Computed values

At the rev-vdW-DF2 level, the CH₃NCHC(CH₂)O* → CH₃NCH* + CH₂CO* step on the Ni/Si-terminated NiSi(010) slab (bulk axes ordered b < a < c) shows a breaking C–C bond length in the transition state of 2.06 angstrom, an absolute value of the transition-state imaginary frequency, frozen slab of 273 cm-1, a net charge on the adsorbate at the saddle point (Bader partitioning) of -2.19 e and a zero-point vibrational energy correction to the forward reaction barrier of -0.07 eV.
At the rev-vdW-DF2 level, the reaction C2H2* → 2 CH* on Al/Co-terminated CoAl(110) precovered with 4.4 CO per nm² (0.91 nm² cell) shows a breaking C–C bond length in the transition state of 2.15 angstrom, an absolute value of the transition-state imaginary frequency, frozen slab of 303 cm-1, a net charge on the adsorbate at the saddle point (Bader partitioning) of -1.98 e and a zero-point vibrational energy correction to the forward reaction barrier of -0.08 eV.
At the rev-vdW-DF2 level, the reaction cyclo[C(CHC)CCHCHCH]* → cyclo[CCCHCHCH]* + CHC* on Al-terminated Ni2Al3(10-11) shows a breaking C–C bond length in the transition state of 1.98 angstrom, an absolute value of the transition-state imaginary frequency, frozen slab of 351 cm-1, a net charge on the adsorbate at the saddle point (Bader partitioning) of -4.46 e and a zero-point vibrational energy correction to the forward reaction barrier of -0.09 eV.
At the rev-vdW-DF2 level, CHCCHCHCCH₂C* dissociation into CHCCHCHC* and CH₂C* on Ir(100) shows a breaking C–C bond length in the transition state of 2.50 angstrom, an absolute value of the transition-state imaginary frequency, frozen slab of 232 cm-1, a net charge on the adsorbate at the saddle point (Bader partitioning) of -0.87 e and a zero-point vibrational energy correction to the forward reaction barrier of -0.12 eV.
According to rev-vdW-DF2, the reaction C2H6* → 2 CH3* on Al/Cu-terminated θ-CuAl2(101) has a breaking C–C bond length in the transition state of 2.41 angstrom, an absolute value of the transition-state imaginary frequency, frozen slab of 539 cm-1, a net charge on the adsorbate at the saddle point (Bader partitioning) of -0.41 e and a zero-point vibrational energy correction to the forward reaction barrier of -0.17 eV.
At the rev-vdW-DF2 level, the reaction cyclo[C(CH)CCCHCH]* → CHCCHCHCC* on Al-terminated D023-ZrAl3(110) shows a breaking C–C bond length in the transition state of 2.22 angstrom, an absolute value of the transition-state imaginary frequency, frozen slab of 226 cm-1, a net charge on the adsorbate at the saddle point (Bader partitioning) of -3.76 e and a zero-point vibrational energy correction to the forward reaction barrier of -0.10 eV.
According to rev-vdW-DF2, the reaction CH3CH* → CH3* + CH* on Si/Ti-terminated C54-TiSi2(131) (axes a < b < c) has a breaking C–C bond length in the transition state of 2.16 angstrom, an absolute value of the transition-state imaginary frequency, frozen slab of 369 cm-1, a net charge on the adsorbate at the saddle point (Bader partitioning) of -1.51 e and a zero-point vibrational energy correction to the forward reaction barrier of -0.09 eV.
At the rev-vdW-DF2 level, the elementary step CCHC* → CHC* + C* over Rh(111) in the presence of 6.0 preadsorbed N* per nm² (in-plane cell area 1.01 nm²) (remark: the layer has a lower arrangement that the search missed) shows a breaking C–C bond length in the transition state of 2.38 angstrom, an absolute value of the transition-state imaginary frequency, frozen slab of 102 cm-1, a net charge on the adsorbate at the saddle point (Bader partitioning) of -0.56 e and a zero-point vibrational energy correction to the forward reaction barrier of -0.10 eV.